Calculated properties

DFT (LDA) run on Hf₂S₅Se₂Sn₂Te (P1) finished: mean density of states in a window of roughly ±0.4 eV centred on EF = 0.197 states/eV per atom
DFT (PBE) run on C₂SiW (P3m1), (112̄0) surface plane, 7.7 Å film (remark: doubtful: it includes the strain energy of another functional's geometry) finished: surface energy per unit area = 2.06 J m⁻²